DFT results

We ran DFT-HSE06 on Sr4Ti2GeO10 [I4/mmm] and found that its mean atomic volume is 12.3 Å³/atom.
When BaSc<sub>7</sub>As<sub>4</sub>S<sub>4</sub> [Pmmm, No. 47] is calculated with DFT-r2SCAN, the mean atomic volume is 20.8 Å³/atom.
We ran DFT-r2SCAN on Li2Al3AsS4 [P1] and found that its mean atomic volume is 20.4 Å³/atom.
When LaNi3Ge3 [C2/m] is calculated with DFT-r2SCAN, the mean atomic volume is 16.2 Å³/atom.